With HSE06 hybrid DFT, we obtain for Pr2O3 (space group Ia-3) (remark: 4f levels left out) a computed electronic band gap of 5.04 eV. When Pr2O3 (hexagonal, P-3m1) is measured, the band gap is 3.8 eV.
Calculations on LiLa(SO₄)₂ (space group P-3m1) with HSE06 hybrid DFT yield a computed electronic band gap of 6.89 eV.
Calculations on M-NdTaO₄ with HSE06 hybrid DFT (remark: 4f levels left out) yield a computed electronic band gap of 5.82 eV.
With GGA-PBE, we obtain for Sr₃MoO₆ (space group P2₁/c) a computed electronic band gap of 2.32 eV.
Calculations on Li₂FeAgAs₂ (space group P-4m2) with HSE06 hybrid DFT yield a computed electronic band gap of 0.20 eV.
Calculations on TbCoGa (space group Pnma) (no spin) with GGA-PBE (remark: 4f levels left out) yield a computed electronic band gap of 0.00 eV.
Calculations on Ta₂O₄ICl (space group C2/m) with r2SCAN+rVV10 yield a computed electronic band gap of 0.98 eV.
With r2SCAN meta-GGA, we obtain for CsKAu2 (space group Fm-3m) a computed electronic band gap of 0.71 eV.